DFT results

compound & symmetry & theory & result \\
\hline
ordered Ba₀.₇₅Sr₀.₂₅Si₂O₂N₂ & P1 & r2SCAN & maximum e33 over all directions 0.52 C/m²; maximum effective transverse piezoelectric coefficient e31,f 0.64 C/m² \\
In(NO₃)₃ & Cc & r2SCAN & maximum e33 over all directions 0.61 C/m²; piezoelectric coefficient d33 maximized over crystal orientation 21.9 pC/N; largest longitudinal piezoelectric voltage constant 364 mV m/N; maximum k_t² 19.7 %; square of the largest thickness-shear coupling factor k 13.6 %; maximum effective transverse piezoelectric coefficient e31,f 0.22 C/m² \\
Mg2ZnO3 & Cmc21 & r2SCAN & maximum e33 over all directions 1.53 C/m²; piezoelectric coefficient d33 maximized over crystal orientation 18.1 pC/N; largest shear component of the piezoelectric strain tensor 21.7 pC/N; unsigned hydrostatic piezo coefficient dh 2.4 pC/N; largest longitudinal piezoelectric voltage constant 176 mV m/N; maximum k_t² 17.5 % \\
LiGe₂N₃ & Cmc2₁ & r2SCAN & maximum e33 over all directions 0.68 C/m²; piezoelectric coefficient d33 maximized over crystal orientation 2.6 pC/N; largest shear component of the piezoelectric strain tensor 3.9 pC/N; unsigned hydrostatic piezo coefficient dh 0.2 pC/N; largest longitudinal piezoelectric voltage constant 29.4 mV m/N; maximum k_t² 1.7 % \\
Ge₃Te₂Se & P3m1 & r²SCAN+rVV10 and r²SCAN & maximum e33 over all directions 3.24 C/m²; piezoelectric coefficient d33 maximized over crystal orientation 98.7 pC/N; largest shear component of the piezoelectric strain tensor 192 pC/N; unsigned hydrostatic piezo coefficient dh 40.2 pC/N; largest longitudinal piezoelectric voltage constant 138 mV m/N; maximum k_t² 24.0 % \\
MgVSiO₅ & P1 & r²SCAN+U and HSE06 & maximum e33 over all directions 2.92 C/m²; piezoelectric coefficient d33 maximized over crystal orientation 21.7 pC/N; largest shear component of the piezoelectric strain tensor 30.5 pC/N; unsigned hydrostatic piezo coefficient dh 17.0 pC/N; largest longitudinal piezoelectric voltage constant 105 mV m/N; maximum k_t² 24.0 % \\
α-cristobalite GeO₂ & - & r2SCAN & maximum e33 over all directions 0.00 C/m²; piezoelectric coefficient d33 maximized over crystal orientation 0.0 pC/N; largest shear component of the piezoelectric strain tensor 0.4 pC/N; unsigned hydrostatic piezo coefficient dh 0.0 pC/N; largest longitudinal piezoelectric voltage constant 0.0 mV m/N; maximum k_t² 0.0 % \\
LiTiP2O7 & P21 & r²SCAN+U and HSE06 & maximum e33 over all directions 0.34 C/m²; piezoelectric coefficient d33 maximized over crystal orientation 2.8 pC/N; largest shear component of the piezoelectric strain tensor 4.4 pC/N; unsigned hydrostatic piezo coefficient dh 4.9 pC/N; largest longitudinal piezoelectric voltage constant 47.6 mV m/N; maximum k_t² 1.3 % \\
Ga₄SnS₇ & Pc & r2SCAN & maximum e33 over all directions 0.25 C/m²; piezoelectric coefficient d33 maximized over crystal orientation 5.1 pC/N; largest shear component of the piezoelectric strain tensor 7.1 pC/N; unsigned hydrostatic piezo coefficient dh 2.7 pC/N; largest longitudinal piezoelectric voltage constant 26.7 mV m/N; maximum k_t² 0.5 % \\
MgGeF₄ & C2 & r²SCAN+rVV10 and r²SCAN & maximum e33 over all directions 0.15 C/m²; unsigned hydrostatic piezo coefficient dh 1.0 pC/N; maximum k_t² 1.2 %; maximum effective transverse piezoelectric coefficient e31,f 0.50 C/m² \\
ErFe3(BO3)4 & R32 & r²SCAN+U and HSE06 & maximum e33 over all directions 0.79 C/m²; piezoelectric coefficient d33 maximized over crystal orientation 7.3 pC/N; largest shear component of the piezoelectric strain tensor 17.8 pC/N; unsigned hydrostatic piezo coefficient dh 0.0 pC/N; largest longitudinal piezoelectric voltage constant 56.1 mV m/N; maximum k_t² 1.5 % \\
Ba₄Lu₆O₁₃ & Iba2 & r2SCAN & maximum e33 over all directions 0.40 C/m²; piezoelectric coefficient d33 maximized over crystal orientation 2.2 pC/N; largest shear component of the piezoelectric strain tensor 3.3 pC/N; unsigned hydrostatic piezo coefficient dh 3.5 pC/N; largest longitudinal piezoelectric voltage constant 15.8 mV m/N; maximum k_t² 0.6 % \\
Tb₃ReO₇ & Amm2 & r²SCAN and HSE06 & maximum e33 over all directions 1.73 C/m²; piezoelectric coefficient d33 maximized over crystal orientation 13.7 pC/N; largest shear component of the piezoelectric strain tensor 13.8 pC/N; unsigned hydrostatic piezo coefficient dh 8.5 pC/N; largest longitudinal piezoelectric voltage constant 69.2 mV m/N; maximum k_t² 9.7 % \\
Y₂CuAuO₄ & P6̄m2 & r2SCAN & maximum e33 over all directions 0.06 C/m²; piezoelectric coefficient d33 maximized over crystal orientation 0.5 pC/N; largest shear component of the piezoelectric strain tensor 0.9 pC/N; unsigned hydrostatic piezo coefficient dh 0.0 pC/N; largest longitudinal piezoelectric voltage constant 4.6 mV m/N; maximum k_t² 0.0 % \\
SrV3(BO3)4 & P1 & PBEsol+U & maximum e33 over all directions 0.76 C/m²; piezoelectric coefficient d33 maximized over crystal orientation 5.2 pC/N; largest shear component of the piezoelectric strain tensor 12.0 pC/N; unsigned hydrostatic piezo coefficient dh 4.2 pC/N; largest longitudinal piezoelectric voltage constant 38.8 mV m/N; maximum k_t² 1.7 % \\
Al4SnO7 & Pmn21 & r2SCAN & maximum e33 over all directions 1.02 C/m²; piezoelectric coefficient d33 maximized over crystal orientation 11.2 pC/N; largest shear component of the piezoelectric strain tensor 8.1 pC/N; unsigned hydrostatic piezo coefficient dh 11.5 pC/N; largest longitudinal piezoelectric voltage constant 181 mV m/N; maximum k_t² 18.5 % \\